Simulation summary

tetragonal BiGaN₂ (space group P4/mmm, no. 123) by PET-MAD-S 1.6 (machine-learned potential) => Voigt–Reuss–Hill shear modulus 84.96 GPa, Young's modulus (Voigt–Reuss–Hill average) 216.1 GPa, elastic stiffness coefficient c11 268.5 GPa, elastic stiffness coefficient c12 94.28 GPa, elastic stiffness coefficient c13 105.3 GPa, elastic stiffness coefficient c33 273.5 GPa
cubic perovskite LaO₃Sc (space group Pm3̄m, no. 221) by DFT (PBEsol) => Voigt–Reuss–Hill shear modulus 96.36 GPa, Young's modulus (Voigt–Reuss–Hill average) 243.5 GPa, elastic stiffness coefficient c11 356.1 GPa, elastic stiffness coefficient c12 79.09 GPa, elastic stiffness coefficient c44 75.31 GPa
orthorhombic Cl₅Hf₂SiSr₂ (space group Immm, no. 71) by MACE-MPA-0 (machine-learned potential) => Voigt–Reuss–Hill shear modulus 16.01 GPa, Young's modulus (Voigt–Reuss–Hill average) 43.07 GPa
orthorhombic MoO₉W₂ (space group Cmmm, no. 65) by PET-OMAD-S (machine-learned potential) => Voigt–Reuss–Hill shear modulus 108.0 GPa, Young's modulus (Voigt–Reuss–Hill average) 268.1 GPa
trigonal S₄Se₄Sn₃Ti (space group P3m1, no. 156) by PBE+D3(BJ) => Voigt–Reuss–Hill shear modulus 22.32 GPa, Young's modulus (Voigt–Reuss–Hill average) 55.55 GPa, elastic stiffness coefficient c11 118.0 GPa, elastic stiffness coefficient c12 30.79 GPa, elastic stiffness coefficient c13 14.22 GPa
tetragonal Br₄Cu₂Hg (space group I4̄2m, no. 121) by PET-OMAD-S (machine-learned potential) => Voigt–Reuss–Hill shear modulus 6.21 GPa, Young's modulus (Voigt–Reuss–Hill average) 16.62 GPa, elastic stiffness coefficient c11 23.68 GPa, elastic stiffness coefficient c12 18.06 GPa, elastic stiffness coefficient c13 13.77 GPa, elastic stiffness coefficient c33 19.13 GPa
rhombohedral ordered PbS₀.₅Se₀.₅ (space group R3̄m, no. 166) by PET-OMat-S (machine-learned potential) => Voigt–Reuss–Hill shear modulus 24.33 GPa, Young's modulus (Voigt–Reuss–Hill average) 62.44 GPa, ΔE relative to C2/m -2.01 meV atom⁻¹, Poisson's ratio from the Hill-averaged bulk and shear moduli 0.283, longitudinal wave velocity of the polycrystalline aggregate 3.243 km s⁻¹, polycrystalline transverse sound velocity 1.784 km s⁻¹
trigonal BGaP₂ (space group P3m1, no. 156) by r2SCAN meta-GGA => Voigt–Reuss–Hill shear modulus 84.75 GPa, Young's modulus (Voigt–Reuss–Hill average) 203.4 GPa, elastic stiffness coefficient c11 223.2 GPa, elastic stiffness coefficient c12 51.94 GPa, elastic stiffness coefficient c13 39.21 GPa
cubic CuPtSb (space group F4̄3m, no. 216) by SevenNet-l3i5 (machine-learned potential) => Voigt–Reuss–Hill shear modulus 3.94 GPa, Young's modulus (Voigt–Reuss–Hill average) 11.71 GPa, elastic stiffness coefficient c11 127.7 GPa, elastic stiffness coefficient c12 125.8 GPa, elastic stiffness coefficient c44 8.99 GPa, Poisson's ratio from the Hill-averaged bulk and shear moduli 0.485
Co5Pd2 (space group C2/m) by MACE-MPA-0 (machine-learned potential) => Voigt–Reuss–Hill shear modulus 79.45 GPa, Young's modulus (Voigt–Reuss–Hill average) 208.3 GPa, Poisson's ratio from the Hill-averaged bulk and shear moduli 0.311, longitudinal wave velocity of the polycrystalline aggregate 5.454 km s⁻¹, polycrystalline transverse sound velocity 2.855 km s⁻¹, Θ_D (elastic) 411.3 K
tetragonal BCFeY (space group P4mm, no. 99) by MACE-MPA-0 (machine-learned potential) => Voigt–Reuss–Hill shear modulus 26.53 GPa, Young's modulus (Voigt–Reuss–Hill average) 75.13 GPa, elastic stiffness coefficient c11 243.8 GPa, elastic stiffness coefficient c12 89.52 GPa, elastic stiffness coefficient c13 107.5 GPa, elastic stiffness coefficient c33 245.4 GPa
hexagonal WO3 (space group P6/mmm) by r2SCAN meta-GGA => Voigt–Reuss–Hill shear modulus 121.2 GPa, Young's modulus (Voigt–Reuss–Hill average) 300.9 GPa, elastic stiffness coefficient c11 403.1 GPa, elastic stiffness coefficient c12 96.83 GPa, elastic stiffness coefficient c13 36.71 GPa
trigonal Al₃PSb₂ (space group P3m1, no. 156), on the lattice of Al3AsSb2 by PET-OMat-S (machine-learned potential) => Voigt–Reuss–Hill shear modulus 29.63 GPa, Young's modulus (Voigt–Reuss–Hill average) 73.54 GPa, elastic stiffness coefficient c11 88.37 GPa, elastic stiffness coefficient c12 30.09 GPa, elastic stiffness coefficient c13 21.28 GPa, elastic stiffness coefficient c33 104.0 GPa
RuNi3Si8 (space group P4/mmm) by MACE-MPA-0 (machine-learned potential) => Voigt–Reuss–Hill shear modulus 40.76 GPa, Young's modulus (Voigt–Reuss–Hill average) 113.1 GPa, elastic stiffness coefficient c11 216.6 GPa, elastic stiffness coefficient c12 126.0 GPa, elastic stiffness coefficient c13 154.0 GPa, elastic stiffness coefficient c33 207.1 GPa
InAlAsSb (space group P3m1) by PET-MAD-S 1.6 (machine-learned potential) => Voigt–Reuss–Hill shear modulus 25.31 GPa, Young's modulus (Voigt–Reuss–Hill average) 65.57 GPa, elastic stiffness coefficient c11 91.59 GPa, elastic stiffness coefficient c12 39.98 GPa, elastic stiffness coefficient c13 26.70 GPa, elastic stiffness coefficient c33 111.2 GPa
monoclinic Hg₃S₃Se₂Zn₂ (space group Cm, no. 8) by PET-OMat-S (machine-learned potential) => Voigt–Reuss–Hill shear modulus 20.16 GPa, Young's modulus (Voigt–Reuss–Hill average) 53.50 GPa, Poisson's ratio from the Hill-averaged bulk and shear moduli 0.327, longitudinal wave velocity of the polycrystalline aggregate 3.487 km s⁻¹, polycrystalline transverse sound velocity 1.768 km s⁻¹, Θ_D (elastic) 200.7 K